## β-Si3N4(0001) slab with coverages of 6.0 nm⁻² for Si-H and 6.0 nm⁻² for NH, MoCl5 adsorbed, 1.50 nm² supercell
r²SCAN+rVV10 results
remark: not checked against measurements; includes a rearrangement of the surface; the adsorbed molecule has a nearly broken bond
molecular adsorption energy (negative if bound): -1.04 eV

## bare copper(111), reaction NiCp2 → C10H9Ni* + H* (by C-H scission; NiCp2 = bis(cyclopentadienyl)nickel) at a full inhibitor layer of aniline (bound by aniline → C6H6N* + ½ H2; 5.4 per nm²), less one molecule per cell,, 1.48 nm² supercell
optB88-vdW//r²SCAN+rVV10 results
remark: not checked against measurements
transition-state energy (relative to the separated reactants): 2.33 eV
activation barrier (from the adsorbed state): 3.06 eV
shift of the transition-state energy by the inhibitor (inhibited less uninhibited surface, each at its best site): 2.40 eV
reaction energy (from the separated reactants to the adsorbed products): 1.83 eV

## bare Ru(10-10), tetrakis(dimethylamido)hafnium adsorbed on a full inhibitor layer of aniline (bound by aniline → C6H6N* + ½ H2; 3.3 per nm²), 0.92 nm² cell, gas at 10 Pa
transition-state theory on r²SCAN+rVV10 results
remark: not checked against measurements; crowded by its periodic images; r2SCAN+rVV10's magnetism here may be an artefact; with estimated vibrations
log10 of the equilibrium fractional coverage by the intact molecule, ignoring reactions (250 °C): -6.3

## clean TiN(100) surface, WCl5 adsorbed on a full inhibitor layer of bis(dimethylamino)dimethylsilane (bound by SiMe2(NMe2)2 → SiC4H12N* + C2H6N*; 1.1 per nm²), 1.78 nm² supercell
transition-state theory on optB88-vdW//r²SCAN+rVV10 results
remark: not checked against measurements; with estimated vibrations
Arrhenius activation energy of molecular desorption (400 °C): 2.79 eV
log10 of the rate constant of molecular desorption in s⁻¹ (250 °C): -8.2
log10 of the rate constant of molecular desorption in s⁻¹ (400 °C): -2.2
log10 of the rate constant of molecular desorption in s⁻¹ (550 °C): 1.6

## Cl-covered m-HfO2(-111) (terminal: 2.3 nm⁻², bridging: 6.9 nm⁻²), reaction Cl* + RuO4 → RuO4Cl* (bound by one of its O in the place of that Cl), 1.31 nm² supercell
r²SCAN+rVV10 results
remark: not checked against measurements; includes the strain of a crowded layer
reaction energy (from the separated reactants to the adsorbed products): 0.60 eV

## amorphous SiO2 film surface with an areal OH density of 4.1/nm², reaction [C2H3O2]* + CoCp(CO)2 → [C2H3O2]Co(C5H5)(CO)* + CO (CoCp(CO)2 = dicarbonyl(cyclopentadienyl)cobalt) at a full inhibitor layer of acetic acid (bound by AcOH + OH* → C2H3O2* + H2O; 3.4 per nm²), less one molecule per cell,, 10 Pa gas pressure, 1.45 nm² cell
transition-state theory on rev-vdW-DF2//r²SCAN+rVV10 results
remark: not checked against measurements; a structure isn't fully relaxed; an unconfirmed saddle; one patch of a glass that a learned potential made; the slab has a lower form; with estimated vibrations
log10 of the net rate per site in s⁻¹, ignoring competing reactions (150 °C): -16.9
log10 of the net rate per site in s⁻¹, ignoring competing reactions (250 °C): -13.7
log10 of the net rate per site in s⁻¹, ignoring competing reactions (350 °C): -11.6

## bare molybdenum(110), reaction MoF6 → MoF4* + F* + F* at a full inhibitor layer of aniline (bound by aniline → C6H6N* + ½ H2; 2.6 per nm²), less one molecule per cell,, 10 Pa gas pressure, 1.54 nm² cell
transition-state theory on r²SCAN+rVV10 results
remark: not checked against measurements; from a constrained structure, not a true saddle; with estimated vibrations
log10 of the reverse rate constant in s⁻¹ (400 °C): 12.0
log10 of the reaction probability per collision (400 °C): 0.0

## bare tungsten(110), H2 adsorbed on a full inhibitor layer of diethyl sulfide (bound by Et2S → C2H5S* + C2H5*; 2.7 per nm²), 1.48 nm² supercell
rev-vdW-DF2//r²SCAN+rVV10 results
remark: r2SCAN+rVV10 missed its lab check on layers' densities and losses; the reference surface relaxed to a lower form
molecular adsorption energy (negative if bound): -0.05 eV

## hydroxylated monoclinic ZrO2(-111), with 4.5 bridging OH per nm², reaction MoCl5 → MoCl4* + Cl* at a full inhibitor layer of butanal (bound by butanal + H* → C4H9O*; 3.0 per nm²), less one molecule per cell,, 1.33 nm² cell, gas at 10 Pa
transition-state theory on HSE06-D3(BJ)//r²SCAN+rVV10 results
remark: not checked against measurements; an unconfirmed saddle; in the adsorbed product the ligand only bridges to the surface; other bonds change too; the true top may be higher; with estimated vibrations
log10 of the reverse rate constant in s⁻¹ (400 °C): 7.8

## model native oxide of Mo: a-MoO3, 4.1 OH nm⁻², tricarbonyl(trimethylenemethane)ruthenium adsorbed on a full inhibitor layer of ethanol (bound by EtOH + OH* → C2H5O* + H2O; 3.4 per nm²), less one molecule per cell,, 10 Pa gas pressure, 1.46 nm² cell
transition-state theory on rev-vdW-DF2//r²SCAN+rVV10 results
remark: not checked against measurements; one patch of a glass that a learned potential made; with estimated vibrations
log10 of the equilibrium fractional coverage by the intact molecule, ignoring reactions (250 °C): -9.0

## Si0.5Ge0.5(100)-(2×1) slab with one H adsorbed on each atom of the surface dimers, reaction MoO2Cl2 → MoO2Cl* + Cl* (opening one of the surface's Si-Ge bonds), 1.22 nm² supercell
r²SCAN+rVV10 results
remark: one random arrangement of the alloy
Mo-Ge distance at the transition state (a bond that the reaction forms): 2.93 Å
Cl-Si distance at the transition state (a bond that the reaction forms): 2.30 Å
Mo-Cl distance at the transition state (a bond that the reaction breaks): 2.58 Å
Ge-Si distance at the transition state (a bond that the reaction breaks): 2.76 Å
lower bound on the transition state's imaginary frequency: 113 cm-1

## Ge(100)-(2×1), with one H on each dimer atom, reaction Ge-H* + Si2H6 → Ge-SiH2(SiH3)* + H2, 1.28 nm² cell
ωB97M-V//r²SCAN+rVV10 with a CCSD(T) cluster correction results
remark: r2SCAN+rVV10 missed its lab check on barriers; other bonds change too
transition-state energy (relative to the separated reactants): 1.83 eV

## Cu2O(100) with 5.6 bridging OH per nm² (a model of copper's native oxide), reaction O-H* + Ru(EtCp)(dmpd) → O-Ru(dmpd)* + EtCpH (Ru(EtCp)(dmpd) = (2,4-dimethylpentadienyl)(ethylcyclopentadienyl)ruthenium), 1.43 nm² cell, gas at 10 Pa
transition-state theory on rev-vdW-DF2//r²SCAN+rVV10 results
remark: this method missed its lab check on sticking probabilities; a higher saddle may lie on the way; an upper limit; crowded by its periodic images
log10 of the net rate per site in s⁻¹, ignoring competing reactions (150 °C): -12.8
log10 of the net rate per site in s⁻¹, ignoring competing reactions (250 °C): -10.7
log10 of the net rate per site in s⁻¹, ignoring competing reactions (350 °C): -9.2
log10 of the net rate per site in s⁻¹, ignoring competing reactions (450 °C): -8.2

## amorphous Al2O3 film surface with an areal OH density of 7.2/nm², WOCl4 adsorbed on a full inhibitor layer of aniline (bound by aniline + OH* → C6H6N* + H2O; 4.5 per nm²), less one molecule per cell,, 1.11 nm² supercell
transition-state theory on rev-vdW-DF2//r²SCAN+rVV10 results
remark: not checked against measurements; one patch of a glass that a learned potential made; the slab has a lower form; with estimated vibrations
log10 of the rate constant of molecular desorption in s⁻¹ (250 °C): 12.4

## clean (001) surface of C54-TiSi2, reaction C4H10O3P* + H2 → BuPO3H2 + H* at a full inhibitor layer of butylphosphonic acid (bound by BuPO3H2 → PC4H10O3* + H*; 3.8 per nm²), 10 Pa gas pressure, 1.57 nm² cell
transition-state theory on optB88-vdW//r²SCAN+rVV10 results
remark: r2SCAN+rVV10 missed its lab check on layers' densities and losses; a higher saddle may lie on the way; may be too slow, as its settled product isn't used; the loss may only thin the layer; the slab has a lower form
log10 of the net rate per site in s⁻¹, ignoring competing reactions (150 °C): -36.9
log10 of the net rate per site in s⁻¹, ignoring competing reactions (250 °C): -27.8
log10 of the net rate per site in s⁻¹, ignoring competing reactions (350 °C): -21.6
log10 of the net rate per site in s⁻¹, ignoring competing reactions (450 °C): -17.2

## Co native oxide surface model: wurtzite CoO(0001), 5.7 OH/nm², all bridging, reaction [C4H9O3P]H* + Ru(EtCp)2 → [C4H9O3P]Ru(EtCp)* + EtCpH (Ru(EtCp)2 = bis(ethylcyclopentadienyl)ruthenium) at a full inhibitor layer of butylphosphonic acid (bound by BuPO3H2 → PC4H10O3* + H*; 2.8 per nm²), 1.40 nm² supercell
r²SCAN+rVV10 results
remark: not checked against measurements; an unconfirmed saddle
transition-state energy (relative to the separated reactants): 1.19 eV
activation barrier (from the adsorbed state): 2.18 eV

## amorphous-like RuO2 layer on Ru(0001) with 3.8 surface OH per nm² (modelling Ru's native oxide), reaction C6H6N* + H2 → aniline + H* at a full inhibitor layer of aniline (bound by aniline + OH* → C6H6N* + H2O; 3.8 per nm²), 10 Pa gas pressure, 1.57 nm² cell
transition-state theory on rev-vdW-DF2//r²SCAN+rVV10 results
remark: r2SCAN+rVV10 missed its lab check on layers' densities and losses; its electronic state is in doubt; one patch of a glass that a learned potential made
log10 of the net rate per site in s⁻¹, ignoring competing reactions (150 °C): -4.5
log10 of the net rate per site in s⁻¹, ignoring competing reactions (250 °C): -3.2
log10 of the net rate per site in s⁻¹, ignoring competing reactions (350 °C): -2.3
log10 of the net rate per site in s⁻¹, ignoring competing reactions (450 °C): -1.7

## bare Co(0001), reaction CoCp(CO)2 → Co(C5H5)(CO)* + CO* (CoCp(CO)2 = dicarbonyl(cyclopentadienyl)cobalt), 0.84 nm² cell, gas at 10 Pa
transition-state theory on r²SCAN+rVV10 results
remark: this method missed its lab check on sticking probabilities; with estimated vibrations
Arrhenius activation energy of the reaction from the adsorbed state (250 °C): 0.19 eV
log10 of the prefactor of the reaction from the adsorbed state in s⁻¹ (250 °C): 13.3
log10 of the rate constant of the reaction from the adsorbed state in s⁻¹ (250 °C): 11.4
log10 of the reverse rate constant in s⁻¹ (250 °C): 5.9
log10 of the reaction probability per collision (250 °C): 0.0

## bare cubic TaN(100), distorted, reaction Hf(NMe2)4 → Hf(NMe2)3* + NMe2* (Hf(NMe2)4 = tetrakis(dimethylamido)hafnium) at a full inhibitor layer of ethanol (bound by EtOH → C2H5O* + ½ H2; 7.8 per nm²), less one molecule per cell,, 1.54 nm² supercell
rev-vdW-DF2//r²SCAN+rVV10 results
remark: not checked against measurements; a structure isn't fully relaxed; from a constrained structure, not a true saddle; its electronic state is in doubt; the ideal slab's distortion is peculiar to this cell; the inhibitors move aside, over an unknown barrier
transition-state energy (relative to the separated reactants): 3.57 eV
activation barrier (from the adsorbed state): 4.15 eV
shift of the transition-state energy by the inhibitor (inhibited less uninhibited surface, each at its best site): 6.06 eV

## amorphous WO3 with 4.1 OH/nm² (model of the native oxide on W), reaction O-H* + Mo(MeCp)(CO)2(NO) → O-Mo(CO)2(NO)* + MeCpH (Mo(MeCp)(CO)2(NO) = dicarbonyl(methylcyclopentadienyl)(nitrosyl)molybdenum), 1.46 nm² supercell
r²SCAN+rVV10 results
remark: one patch of a glass that a learned potential made
length of the new Mo-O bond in the product: 2.12 Å